Computed values

Mg3PdCu2 (P4/mmm) by DFT-r2SCAN => 4d orbital population per Pd atom (occupied states) 9.7, E_F-referenced center of mass of the occupied Pd 4d partial DOS -3.23 eV, 3d orbital population per Cu atom (occupied states) 9.9, E_F-referenced center of mass of the occupied Cu 3d partial DOS -3.11 eV
Mg14CoGa (Amm2, No. 38) by DFT-r2SCAN => 3d orbital population per Co atom (occupied states) 7.9, E_F-referenced center of mass of the occupied Co 3d partial DOS -2.10 eV, 4s orbital population per Ga atom (occupied states) 1.7, E_F-referenced center of mass of the occupied Ga 4s partial DOS -6.16 eV, 4p orbital population per Ga atom (occupied states) 3.6, E_F-referenced center of mass of the occupied Ga 4p partial DOS -2.62 eV
ordered W0.5Mo0.5S2 (P-3m1, No. 164) by r²SCAN+rVV10 => 5d orbital population per W atom (occupied states) 4.9, 4d orbital population per Mo atom (occupied states) 5.1, centre of gravity of the occupied Mo 4d states with respect to the top of the valence band -3.80 eV, 3p orbital population per S atom (occupied states) 4.3, centre of gravity of the occupied S 3p states with respect to the top of the valence band -4.10 eV
Cu6Zn6In (Immm) by DFT-r2SCAN => 5p orbital population per In atom (occupied states) 3.2, E_F-referenced center of mass of the occupied In 5p partial DOS -3.57 eV
keutschite (AgCu2AsS4) by DFT-r2SCAN => 4p orbital population per As atom (occupied states) 2.7, 3p orbital population per S atom (occupied states) 4.7, centre of gravity of the occupied S 3p states with respect to the top of the valence band -4.18 eV
Hf4Rh5Ir (C2/m, No. 12) by DFT-r2SCAN => 5d orbital population per Hf atom (occupied states) 2.8, E_F-referenced center of mass of the occupied Hf 5d partial DOS -3.29 eV, 4d orbital population per Rh atom (occupied states) 8.3, E_F-referenced center of mass of the occupied Rh 4d partial DOS -2.99 eV, 5d orbital population per Ir atom (occupied states) 8.0, E_F-referenced center of mass of the occupied Ir 5d partial DOS -3.18 eV
Nd4MgRu (F-43m, No. 216) by DFT-r2SCAN => 5d orbital population per Nd atom (occupied states) 2.3, E_F-referenced center of mass of the occupied Nd 5d partial DOS -1.31 eV, 4d orbital population per Ru atom (occupied states) 7.5, E_F-referenced center of mass of the occupied Ru 4d partial DOS -1.90 eV
Fe3GaN (R-3m) by DFT-r2SCAN => 3d orbital population per Fe atom (occupied states) 6.7, E_F-referenced center of mass of the occupied Fe 3d partial DOS -2.95 eV, 4s orbital population per Ga atom (occupied states) 1.3, E_F-referenced center of mass of the occupied Ga 4s partial DOS -7.92 eV, 4p orbital population per Ga atom (occupied states) 2.6, E_F-referenced center of mass of the occupied Ga 4p partial DOS -3.93 eV
PdPt3In2Te6 (P-3m1, No. 164) by r²SCAN+rVV10 => 5p orbital population per In atom (occupied states) 1.6, 5s orbital population per Te atom (occupied states) 1.8, E_F-referenced center of mass of the occupied Te 5s partial DOS -12.01 eV, 5p orbital population per Te atom (occupied states) 4.1, E_F-referenced center of mass of the occupied Te 5p partial DOS -3.82 eV
EuPt4Ag (F-43m, No. 216) by DFT-r2SCAN => 4d orbital population per Ag atom (occupied states) 9.9, E_F-referenced center of mass of the occupied Ag 4d partial DOS -4.25 eV
CrTiTe4 (P2/m, No. 10) by r²SCAN+rVV10 => 5p orbital population per Te atom (occupied states) 4.3, E_F-referenced center of mass of the occupied Te 5p partial DOS -2.45 eV
UIrB3 (P63/mmc, No. 194) by DFT-r2SCAN => 6d orbital population per U atom (occupied states) 2.8, E_F-referenced center of mass of the occupied U 6d partial DOS -4.65 eV, 5f orbital population per U atom (occupied states) 2.8, E_F-referenced center of mass of the occupied U 5f partial DOS -1.19 eV, 5d orbital population per Ir atom (occupied states) 7.6, E_F-referenced center of mass of the occupied Ir 5d partial DOS -4.15 eV
CePd2Zn3 (P6/mmm, No. 191) by DFT-r2SCAN => 3d orbital population per Zn atom (occupied states) 10, E_F-referenced center of mass of the occupied Zn 3d partial DOS -7.41 eV
Ca2BiSb (R3m, No. 160) by r²SCAN+rVV10 => 5p orbital population per Sb atom (occupied states) 4.5, E_F-referenced center of mass of the occupied Sb 5p partial DOS -2.47 eV
Ag3Zn2 (C2/c, No. 15) by DFT-r2SCAN => 4d orbital population per Ag atom (occupied states) 9.9, E_F-referenced center of mass of the occupied Ag 4d partial DOS -5.21 eV, 3d orbital population per Zn atom (occupied states) 10, E_F-referenced center of mass of the occupied Zn 3d partial DOS -7.76 eV
NbNi6Zn (P4/mmm, No. 123) by DFT-r2SCAN => 4d orbital population per Nb atom (occupied states) 4.4, E_F-referenced center of mass of the occupied Nb 4d partial DOS -3.46 eV, 3d orbital population per Ni atom (occupied states) 8.9, E_F-referenced center of mass of the occupied Ni 3d partial DOS -1.98 eV, 3d orbital population per Zn atom (occupied states) 10, E_F-referenced center of mass of the occupied Zn 3d partial DOS -7.24 eV
Y4PdBi (P21/m, No. 11) by DFT-r2SCAN => 4d orbital population per Y atom (occupied states) 2.0, E_F-referenced center of mass of the occupied Y 4d partial DOS -1.60 eV, 4d orbital population per Pd atom (occupied states) 9.2, E_F-referenced center of mass of the occupied Pd 4d partial DOS -3.72 eV, 6s orbital population per Bi atom (occupied states) 1.6, E_F-referenced center of mass of the occupied Bi 6s partial DOS -11.35 eV
LiAgI2Br6 (P-1, No. 2) by r²SCAN+rVV10 => 4d orbital population per Ag atom (occupied states) 9.5, centre of gravity of the occupied Ag 4d states with respect to the top of the valence band -4.39 eV, 5p orbital population per I atom (occupied states) 4.8, centre of gravity of the occupied I 5p states with respect to the top of the valence band -2.09 eV, 4p orbital population per Br atom (occupied states) 5.3, centre of gravity of the occupied Br 4p states with respect to the top of the valence band -2.06 eV
YSc3Rh (Pmmn, No. 59) by DFT-r2SCAN => 4d orbital population per Y atom (occupied states) 2.3, E_F-referenced center of mass of the occupied Y 4d partial DOS -1.23 eV, 3d orbital population per Sc atom (occupied states) 1.8, E_F-referenced center of mass of the occupied Sc 3d partial DOS -1.30 eV, 4d orbital population per Rh atom (occupied states) 8.4, E_F-referenced center of mass of the occupied Rh 4d partial DOS -2.86 eV
Zr2Cu3Ga4 (Cmce, No. 64) by DFT-r2SCAN => 4d orbital population per Zr atom (occupied states) 3.1, E_F-referenced center of mass of the occupied Zr 4d partial DOS -1.95 eV, 3d orbital population per Cu atom (occupied states) 9.7, E_F-referenced center of mass of the occupied Cu 3d partial DOS -3.59 eV, 4s orbital population per Ga atom (occupied states) 1.1, E_F-referenced center of mass of the occupied Ga 4s partial DOS -6.84 eV
ordered Zr0.5Ti0.5In (P4/mmm, No. 123) by DFT-r2SCAN => 4d orbital population per Zr atom (occupied states) 3.3, E_F-referenced center of mass of the occupied Zr 4d partial DOS -1.84 eV, 3d orbital population per Ti atom (occupied states) 2.8, E_F-referenced center of mass of the occupied Ti 3d partial DOS -1.46 eV, 5s orbital population per In atom (occupied states) 1.1, E_F-referenced center of mass of the occupied In 5s partial DOS -6.35 eV
La3Ru2Sn2 (Immm, No. 71) by DFT-r2SCAN => 5d orbital population per La atom (occupied states) 2.0, E_F-referenced center of mass of the occupied La 5d partial DOS -1.90 eV, 4f orbital population per La atom (occupied states) 0.2, E_F-referenced center of mass of the occupied La 4f partial DOS -1.35 eV, 4d orbital population per Ru atom (occupied states) 7.3, E_F-referenced center of mass of the occupied Ru 4d partial DOS -2.26 eV
Hf3TaC2As2 (P3m1, No. 156) by DFT-r2SCAN => 4p orbital population per As atom (occupied states) 3.7, E_F-referenced center of mass of the occupied As 4p partial DOS -3.31 eV
Y5Ge2Bi2 (Cmce, No. 64) by r²SCAN+rVV10 => 4d orbital population per Y atom (occupied states) 2.0, E_F-referenced center of mass of the occupied Y 4d partial DOS -2.44 eV, 4s orbital population per Ge atom (occupied states) 1.4, E_F-referenced center of mass of the occupied Ge 4s partial DOS -8.64 eV, 4p orbital population per Ge atom (occupied states) 3.2, E_F-referenced center of mass of the occupied Ge 4p partial DOS -2.44 eV
CaEuAu2Ge2 (Imm2, No. 44) by DFT-r2SCAN => 4s orbital population per Ge atom (occupied states) 1.5, E_F-referenced center of mass of the occupied Ge 4s partial DOS -8.98 eV, 4p orbital population per Ge atom (occupied states) 3.2, E_F-referenced center of mass of the occupied Ge 4p partial DOS -3.25 eV
K3NaZn2Sn2 (Pm, No. 6) by DFT-r2SCAN => 5p orbital population per Sn atom (occupied states) 4.0, centre of gravity of the occupied Sn 5p states with respect to the top of the valence band -1.29 eV
Ba2AlRuO6 (Fm-3m, No. 225) by DFT-r2SCAN => 5p orbital population per Ba atom (occupied states) 5.9, centre of gravity of the occupied Ba 5p states with respect to the top of the valence band -10.46 eV, 3p orbital population per Al atom (occupied states) 0.7, centre of gravity of the occupied Al 3p states with respect to the top of the valence band -4.87 eV, 4d orbital population per Ru atom (occupied states) 5.7, centre of gravity of the occupied Ru 4d states with respect to the top of the valence band -4.21 eV
UFe6Ga6 (Immm, No. 71) by DFT-r2SCAN => 6d orbital population per U atom (occupied states) 3.3, E_F-referenced center of mass of the occupied U 6d partial DOS -3.08 eV, 5f orbital population per U atom (occupied states) 2.9, E_F-referenced center of mass of the occupied U 5f partial DOS -0.73 eV, 3d orbital population per Fe atom (occupied states) 6.7, E_F-referenced center of mass of the occupied Fe 3d partial DOS -2.56 eV
SrAgTeI (R-3m) by r²SCAN+rVV10 => 4d orbital population per Ag atom (occupied states) 9.9, centre of gravity of the occupied Ag 4d states with respect to the top of the valence band -3.69 eV, 5s orbital population per Te atom (occupied states) 1.8, centre of gravity of the occupied Te 5s states with respect to the top of the valence band -10.81 eV, 5p orbital population per Te atom (occupied states) 5.1, centre of gravity of the occupied Te 5p states with respect to the top of the valence band -2.22 eV
C16H12N2O5 (P-1, No. 2) by r²SCAN+rVV10 => 2p orbital population per N atom (occupied states) 2.7, centre of gravity of the occupied N 2p states with respect to the top of the valence band -7.15 eV
La2ScTe2S2 (I4/mmm) by r²SCAN+rVV10 => 5p orbital population per Te atom (occupied states) 4.6, E_F-referenced center of mass of the occupied Te 5p partial DOS -3.47 eV, 3p orbital population per S atom (occupied states) 4.7, E_F-referenced center of mass of the occupied S 3p partial DOS -5.02 eV
AlZr4Se8 (F-43m, No. 216) by DFT-r2SCAN => 3p orbital population per Al atom (occupied states) 1.6, 4d orbital population per Zr atom (occupied states) 2.8, 4p orbital population per Se atom (occupied states) 4.6, E_F-referenced center of mass of the occupied Se 4p partial DOS -3.73 eV